- an O vacancy with added Cl near the interface of nitrided SiO2 on the polar faces of 4H-SiC, 0.9 Å into the amorphous SiO2 from interface 1, the Si face, (0001), of 4H-SiC against nitrided SiO2: HISS (remark: one site in one model; not checked against measurements) binding energy (positive if bound) relative to a free Cl atom (charge +1 before and after) 4.72 eV, binding energy (positive if bound) relative to a free Cl atom (charge 0 before and after) 2.02 eV, binding energy (positive if bound) relative to a free Cl atom (Fermi level at the VBM of 4H-SiC) 3.91 eV, binding energy (positive if bound) relative to a free Cl atom (Fermi level at mid-gap of 4H-SiC) 3.23 eV, binding energy (positive if bound) relative to a free Cl atom (Fermi level at the CBM of 4H-SiC) 2.03 eV
- amorphous indium gallium zinc oxide with an atomic ratio of In:Ga:Zn = 3:2:1, Ga atom (bonded to 4 O at 1.82 to 1.87 Å) (the lower in coupling of 2 such), defect-free, melt-quenched sample 6: r2SCAN with semicore states (remark: such values missed their lab check; a learned potential made the glass; the sign means little, as η is near 1) quadrupole coupling C_Q of ⁷¹Ga 11.2 MHz
- amorphous indium gallium zinc oxide with an atomic ratio of In:Ga:Zn = 2:1:3, O atom (neighbours Zn at 1.95 Å (which has 5 O), In at 2.08 Å (5 O), In at 2.10 Å (5 O); 2.4 Å from the defect) at interstitial H (charge -1; as H on metal; nearest metals In at 1.9 Å, In at 2.5 Å, In at 2.5 Å, Zn at 2.5 Å and Ga at 2.7 Å): LAK on r2SCAN geometries (remark: such values missed their lab check; a learned potential made the glass; usually not the lowest form at this charge) quadrupole coupling C_Q of ¹⁷O 2.68 MHz, field-gradient asymmetry η 0.71
- outward diffusion of C at the Si-terminated MnP-type RhSi(011) surface, in the b < a < c setting, C surface density 1.3 atoms/nm², from the most stable site in the top 2.15 Å to the most stable adsorbed site: rev-vdW-DF2 + harmonic transition-state theory (remark: not checked against measurements; a lower route may have been missed) log10 of the rate constant in s⁻¹ (200 °C) 8.1, log10 of the rate constant in s⁻¹ (300 °C) 9.0, log10 of the rate constant in s⁻¹ (400 °C) 9.6
- MgO (magnesia) (Fm3̄m, #225), Mg-site Ag (AgMg), charge 0, spin 1/2, about D4h symmetry, nucleus: Mg with 6 O at 2.09 to 2.13 Å, 2.99 Å from the atom with the most spin, mean of 8 alike: DD-PBE0 on HSE06 geometries quadrupole coupling eQVzz/h of ²⁵Mg 1.73 MHz, net spin on the atom (in its Voronoi cell) -0.002 electrons
- the reactant complex of the gas-phase oxidative addition Ni(PF3)3 + CH3CH2I → Ni(C2H5)I(PF3)3, singlet: r2SCAN-D4//ωB97X-D3(BJ) (ωB97X-V for some structures) (remark: not checked against measurements) enthalpy at 298 K relative to the separated reactants -96.9 kJ/mol
- wurtzite ZnO (P63mc), Te on O's site, in its lowest form at each charge: DD-r2SCAN (remark: not checked against measurements) lowest principal value of the elastic dipole (positive if it expands the crystal) (charge 0) 20.7 eV, middle principal value of the elastic dipole (positive if it expands the crystal) (charge 0) 20.8 eV, highest principal value of the elastic dipole (positive if it expands the crystal) (charge 0) 20.8 eV
- amorphous In-Zn oxide (In:Zn = 1:5), O atom (bonded to 4 Zn; 2.97 Å from the defect) at an O vacancy holding two H (charge +2; as one H on metal and a hydroxyl; the missing O was bonded to 2 In and 2 Zn; nearest metals Zn at 1.8 Å, In at 2.4 Å, In at 2.4 Å, Zn at 2.8 Å and Zn at 3.6 Å): r²SCAN (remark: such values missed their lab check; a learned potential made the glass) quadrupole coupling C_Q of ¹⁷O 1.85 MHz, field-gradient asymmetry η 0.49
- Ni₃Al (trinickel aluminide) (Pm3̄m, #221), anti-site disordering, LRO parameter η = 0.90 (η = 1 perfectly ordered, η = 0 random), spins initialized parallel: GGA-PBEsol typical distance from Al to the nearest Al 3.43 Å, typical distance from Al to the nearest Ni 2.46 Å, typical distance from Ni to the nearest Ni 2.46 Å
- the reaction SiH4* → SiH3* + H* on Ni/Si-terminated NiSi(111) precovered with 2.6 PF3 per nm², 1.16 nm² cell: rev-vdW-DF2 (remark: not checked against measurements) reaction energy (each species adsorbed separately) -1.35 eV
- alpha-quartz SiO2 (P3221), S on O's site next to interstitial Li, net spin 0 μB at charge +1 and 1 μB at charge 0: HISS (remark: one charge is never the lowest (negative U); the pair isn't bound at some charges; such values missed their lab check) relaxation energy (charge +1, from the geometry of charge 0) 5.00 eV
- clean Ir(111) surface, band of the C-C stretch of CH bonded to two C and Ru (mixed with the C-C stretch of CH2 bonded to two C; bend of CH bonded to two C and Ru; the higher in wavenumber of 2 such; 2 modes per cell) at the reacting site after the step Ru(EtCp)2 → C14H17Ru* + H* (Ru(EtCp)2 dissociates at a C-H bond of an ethyl's CH3), computational cell 1.0 nm² in area: rev-vdW-DF2 (remark: the product may have lower forms) mean length of the stretching bonds 1.433 Å
- gas-phase dissociation VEtCl3 → VEtCl2 + Cl: CCSD(T)//ωB97X-D3(BJ) (remark: not checked against measurements; some of this molecule's thresholds have a large triples correction) bond dissociation energy at 0 K 3.48 eV
- hexafluorobutadiene adsorbed on GaN(0001), with OH on three in four of the top Ga atoms and H2O on the rest, coverage 0.95 per nm², reacted: split into C4H2OF5 (with H2O from the surface, on O) and F (on Ga), 1 C-F bond opened: HSE06-D3//r2SCAN+rVV10 (remark: not checked against measurements; the slab has an unscreened polarization field; the surface is metastable, as it has a lower form; other products may be lower) reactive adsorption energy from the gas (negative if exothermic) -2.72 eV
- Ni_Mo defect 3.0 Å below the Mo(100) surface: rev-vdW-DF2 (remark: this method missed its lab check on pure metals; reference state: run without spin, though it may be magnetic) segregation energy (from the like site 4.6 Å deep, negative if this site is favored) 0.02 eV
- tetragonal P42/nmc Hf₀.₅Zr₀.₅O₂ with Sc and V substituting 9.38% and 9.38% of the cations, respectively, stress-free, Hf₁₃Zr₁₃Sc₃V₃O₆₄ SQS supercell, one configuration: r2SCAN+rVV10 effective coordination number of Sc 6.2, mean bond length of Sc 2.140 Å, effective coordination number of Hf 6.6, mean bond length of Hf 2.132 Å, effective coordination number of Zr 6.3, mean bond length of Zr 2.131 Å